Calculated properties

According to B3LYP-D4/C-PCM, the aqueous cleavage of the Ge-O bond of GeCl3-OGeH3 (a cluster model of GeO2) by H3PO4 (3 further explicit waters, etchant at 1 mol/L, associative path) (remark: this method missed its lab check) has a Gibbs energy rise at 25 °C (between the two points that set ωB97M-V's barrier) of 52.1 kJ/mol.